First-principles data

Sc8 Te1 in P-62m, neutral interstitial B atom, supercell of 27 atoms, under scandium-rich conditions; r2SCAN+D3(BJ)-ATM+SOC (remark: doubtful: it includes the strain energy of another functional's geometry); ΔE$_f$: -0.23 eV
La1 P2 Pt2 Sr1 in P-3m1, neutral vacancy on the La sublattice, 24 atoms per supercell, pure elements as reference; PET-OMat-S (machine-learned potential); ΔE$_f$: 4.86 eV
Al2 Cu4 Mn1 Zn1 in P4/mmm, neutral vacancy on the Al sublattice (next to 8 Cu and 4 Mn), 32 atoms per supercell, pure elements as reference; PET-OMat-S (machine-learned potential); ΔE$_f$: 2.01 eV
Ca1 N1 Rh1 in P4$_2$/mmc, neutral interstitial C atom, 24 atoms per supercell, pure elements as reference; r2SCAN+SOC; ΔE$_f$: 1.71 eV
As1 Mg2 Ni3 in R-3m, neutral vacancy on the Ni sublattice, 24 atoms per supercell, pure elements as reference; HSE06 hybrid DFT (remark: doubtful: it includes the strain energy of another functional's geometry); ΔE$_f$: 1.05 eV
Cl4 Cs2 I2 Te1 in I4/m, neutral Cl on the I site, 36 atoms per supercell, pure elements as reference; HSE06 hybrid DFT (remark: doubtful: it includes the strain energy of another functional's geometry); ΔE$_f$: -0.61 eV
Al1 Mn2 Si1 in P4/mmm, neutral vacancy on the Al sublattice, 32 atoms per supercell, pure elements as reference; DFT (PBEsol); ΔE$_f$: 2.37 eV
ordered Sn$_{0.0625}$Ge$_{0.9375}$ in Amm2, neutral vacancy on the Ge sublattice (site 8 of 11), supercell of 32 atoms, under tin-rich conditions; HSE06 hybrid DFT (remark: doubtful: it includes the strain energy of another functional's geometry); ΔE$_f$: 3.18 eV
Cr5 V1 in Cmmm, neutral vacancy on the Cr sublattice (next to 8 Cr), supercell of 24 atoms, under vanadium-rich conditions; r2SCAN meta-GGA; ΔE$_f$: 3.72 eV
Ge2 Mo1 Si2 W1 in Amm2, neutral Ge on the Si site (next to 3 Ge, 3 Mo, 2 Si and 2 W), 36 atoms per supercell, pure elements as reference; DFT (PBEsol); ΔE$_f$: 0.56 eV
MgIrO4 in P21/c, neutral Mg-on-Ir antisite, 24-atom cell, from the pure elements; DFT-LDA (remark: doubtful: it includes the strain energy of another functional's geometry); ΔE$_f$: 0.35 eV
As2 Ga6 P3 Sb1 in Pm, neutral vacancy on the As sublattice (site 2 of 2), 24 atoms per supercell, pure elements as reference; HSE06 hybrid DFT (remark: doubtful: it includes the strain energy of another functional's geometry); ΔE$_f$: 3.42 eV
Al11 Re4 in P-1, neutral interstitial C atom, supercell of 30 atoms, under rhenium-rich conditions; TM (remark: doubtful: it includes the strain energy of another functional's geometry); ΔE$_f$: 1.34 eV
Pd2Cu13 in P-1, neutral Cu vacancy (site 2 of 7), 30-atom cell, Cu-rich; PET-OMAD-S (machine-learned potential); ΔE$_f$: 1.24 eV
Bi1 La14 Mg1 in P4/mmm, neutral vacancy on the La sublattice (site 2 of 5), 32 atoms per supercell, pure elements as reference; HSE06 hybrid DFT (remark: doubtful: it includes the strain energy of another functional's geometry); ΔE$_f$: 1.38 eV
Ge6 Se3 Sn1 Te4 in Cm, neutral vacancy on the Te sublattice (site 1 of 4), 42 atoms per supercell, pure elements as reference; PET-OMat-S (machine-learned potential) (remark: doubtful: it includes the strain energy of another functional's geometry); ΔE$_f$: 2.03 eV
N1 Pd1 Ti2 in R-3m, neutral vacancy on the Pd sublattice, 28 atoms per supercell, pure elements as reference; DFT (PBEsol); ΔE$_f$: 2.88 eV
Ir2HgO6 in P-31m, neutral O interstitial, 27-atom cell, from the pure elements; DFT-LDA (remark: doubtful: it includes the strain energy of another functional's geometry); ΔE$_f$: 0.46 eV
Br2 K2 O1 Rb2 in I4/mmm, neutral K on the Rb site, 35 atoms per supercell, pure elements as reference; r2SCAN+D3(BJ)-ATM; ΔE$_f$: 0.04 eV
Pt5 Rh1 Ta6 in Immm, neutral vacancy on the Ta sublattice (next to 7 Pt, 1 Rh and 4 Ta), 36 atoms per supercell, pure elements as reference; PET-OMAD-S (machine-learned potential); ΔE$_f$: 2.12 eV
Ca3 Ni4 Si4 in I-43m, neutral Si on the Ni site, 33 atoms per supercell, pure elements as reference; DFT (PBEsol); ΔE$_f$: 1.01 eV
Fe1 Pt2 Ta1 in P4/mmm, neutral vacancy on the Ta sublattice, 32 atoms per supercell, pure elements as reference; SevenNet-l3i5 (machine-learned potential); ΔE$_f$: 1.74 eV
Ta3Ir5 in Cmmm, neutral Ta vacancy (next to 10 Ir and 2 Ta), 32-atom cell, Ir-rich; HSE06 hybrid DFT (remark: doubtful: it includes the strain energy of another functional's geometry); ΔE$_f$: 1.14 eV
C2 N3 Ta4 W1 in P3m1, neutral vacancy on the N sublattice (site 1 of 3), 40 atoms per supercell, pure elements as reference; HSE06 hybrid DFT (remark: doubtful: it includes the strain energy of another functional's geometry); ΔE$_f$: 4.19 eV
Pd5 Si1 in Cmcm, neutral vacancy on the Pd sublattice (next to 12 Pd), supercell of 36 atoms, under silicon-rich conditions; TM (remark: doubtful: it includes the strain energy of another functional's geometry); ΔE$_f$: 1.16 eV
Pd5 Sb1 Sc1 in P4/mmm, neutral vacancy on the Pd sublattice (12-fold site), 28 atoms per supercell, pure elements as reference; DFT (PBEsol); ΔE$_f$: 2.25 eV
Ga1 La2 Rh4 Sn3 in P-4m2, neutral vacancy on the Sn sublattice (5-fold site), 30 atoms per supercell, pure elements as reference; DFT (PBEsol); ΔE$_f$: 2.51 eV
Ge2 Si5 Sn5 in P1, neutral Ge on the Sn site (site 2 of 5), 24 atoms per supercell, pure elements as reference; rSCAN (remark: doubtful: it includes the strain energy of another functional's geometry); ΔE$_f$: -0.07 eV
Au5 Cu7 in C2/m, neutral vacancy on the Au sublattice (next to 2 Au and 10 Cu), supercell of 36 atoms, under gold-rich conditions; r2SCAN+rVV10 (remark: doubtful: it includes the strain energy of another functional's geometry); ΔE$_f$: 1.59 eV
As2 Ga2 In5 P5 in Imm2, neutral vacancy on the In sublattice (site 3 of 5), 28 atoms per supercell, pure elements as reference; r2SCAN meta-GGA; ΔE$_f$: 3.71 eV
Sc2Zr3Zn2 in R3m, neutral Zn vacancy (next to 6 Sc, 3 Zn and 2 Zr), 28-atom cell, from the pure elements; HSE06 hybrid DFT (remark: doubtful: it includes the strain energy of another functional's geometry); ΔE$_f$: 2.21 eV
Co3 Ga2 Ir1 Mn2 in P-4m2, neutral Co on the Mn site, 32 atoms per supercell, pure elements as reference; r2SCAN meta-GGA; ΔE$_f$: 0.21 eV